Formula; Space group; Method; Cell volume per atom [A^3/atom]
Cu₂O₃; Ia3̄, cubic; r²SCAN; 10